Simulation summary

InGaZnO4 (amorphous, low density, 5.24 g/cm³), In atom (with a share of the trapped electrons; neighbours O at 2.16, 2.18 and 2.19 Å; nearest metal Ga at 3.07 Å; 2.86 Å from the defect) at interstitial H (charge -1; as a hydroxyl; nearest metals Zn at 2.4 Å, In at 2.7 Å, Zn at 2.8 Å, In at 2.9 Å and In at 2.9 Å) | HSE06 ΔSCF on r2SCAN geometries (remark: not checked against measurements; a learned potential made the glass; it may ionize in a larger cell; metals trap two of the electrons, and in HSE06 such forms are almost never as stable as charge +1; without the cell's charged background, about 0.2 eV higher per unit of positive charge) | In 3d BE shift vs. mean In BE of the defect-free film -1.51 eV
the reaction CH2OH* → CH2* + OH* on Ru/Si-terminated CsCl-type RuSi(110) | harmonic transition-state theory on rev-vdW-DF2 (remark: this method missed its lab check on barriers) | log10(k1/s⁻¹), forward step, T = 200 °C 9.6 | log10(k1/s⁻¹), forward step, T = 300 °C 10.2 | log10(k1/s⁻¹), forward step, T = 400 °C 10.6 | log10 of the reverse rate constant in s⁻¹ at 300 °C, per site at unit coverages 4.8